DFT results

[PBEsol] Nb2Al3Pt3 (No. 47), 1 + 1 superlattice: volume per atom = 15.4 Å3/atom